Calculated properties

With G0W0@ωB97X-D3(BJ)//ωB97X-D3(BJ), we obtain for gaseous SnBr3I (name: tribromoiodotin) (remark: not checked against measurements) a binding energy of occupied level 2 (counted from the highest, with levels of like energy grouped) of 11.1 eV, a binding energy of occupied level 3 (counted from the highest, with levels of like energy grouped) of 11.5 eV, a binding energy of occupied level 4 (counted from the highest, with levels of like energy grouped) of 12.9 eV, a binding energy of occupied level 5 (counted from the highest, with levels of like energy grouped) of 13.1 eV, a binding energy of occupied level 6 (counted from the highest, with levels of like energy grouped) of 16.7 eV and a binding energy of occupied level 7 (counted from the highest, with levels of like energy grouped) of 21.9 eV.
Calculations on an N atom (bonded to 1 Al at 1.88 Å and 3 Ga at 1.92 to 1.95 Å; 3.4 Å from the defect's centre; 3.9 Å into the Al0.25Ga0.75N from the interface at the metal face (0001) of Al0.25Ga0.75N) at a Ga dangling bond (backed by three N) with Si in place of the Ga (charge 0; 0.5 Å into the Al0.25Ga0.75N from the interface at the metal face (0001) of Al0.25Ga0.75N) in a stack of SiO2/Al0.25Ga0.75N system (polar Al0.25Ga0.75N orientations) with HSE06 ΔSCF (remark: atoms' shifts narrowly missed their lab check; one small model of the interface) yield a core-level N 1s binding-energy shift (relative to the mean line inside the Al0.25Ga0.75N without the defect) of -0.10 eV.
With PBE0-D3(BJ)//ωB97X-D3(BJ), we obtain for the gas-phase formation of W(NH2)3Br2 and HBr from W(NH2)2Br3 and NH3 by protonolysis (remark: the same calculation in ωB97M-V missed its lab check on activation energies; the saddle lies below the separated products; strong spin-orbit coupling is left out) an activation enthalpy at 298 K (from separated reactants, doublet path) of -4.0 kJ/mol.
With PBEsol on HSE06 geometries, we obtain for a selenium–gold defect pair (Se_Si–Au_Si) in Si (charge +1, spin 1, about C3v symmetry, nucleus: Se with 3 Si at 2.42 to 2.43 Å and 1 Au at 2.74 Å, part of the defect, 2.74 Å from the atom with the most spin) (remark: the ground state is unsure) a net spin on the atom (in its Voronoi cell) of 0.020 electrons.
With HSE06-D3(BJ)//r²SCAN+rVV10, we obtain for the reaction N-ZrCl3* + NH3 + NH3 → N-ZrCl2(NH2)* + NH3·HCl (co-reactant's ligand exchange; following N-H* + ZrCl4 → N-ZrCl3* + HCl; the grafted Zr is bonded to one N and three NH2 of the surface) on β-Si3N4(0001) terminated with 6.0 NH2 and 6.0 NH groups per nm² (1.50 nm² cell) (remark: r2SCAN+rVV10 missed its lab check on barriers) an activation barrier (from the adsorbed state) of 0.64 eV, a transition-state energy (relative to the separated reactants) of -0.29 eV and a reverse barrier (from an intermediate) of 0.44 eV.
Calculations on the reaction Al* + 3 F* + 2 CH3CN(g) → AlF3(CH3CN)2(g) at the added Al atom (originally bonded to 5 F) on α-AlF3(01-12) with a single AlF3 ad-unit (1.92 nm² cell) with RPBE//r²SCAN+rVV10 (remark: not checked against measurements) yield an overall reaction energy per atom removed of 0.50 eV.
With TASK, we obtain for V_Si near the interface of HfO2 over SiO2 on Si0.75Ge0.25(001) biaxially strained to Si (3.1 Å into the Si0.75Ge0.25 from interface 1, the upper (001) face of Si0.75Ge0.25 against SiO2) (remark: one site in one model; the defect moves or rebonds away from this site; the same calculation in HSE06 missed its lab check) a transition level above valence band of Si0.75Ge0.25 (0/-2) of 0.24 eV.
With RPBE on rescaled rev-vdW-DF2 geometries, we obtain for outward F diffusion at Nb(110) (1.6 F atoms/nm², from its most stable site 2.15 to 4.3 Å deep to that up to 2.15 Å deep) (remark: not checked against measurements) an overall barrier (without zero-point energy) of 0.80 eV.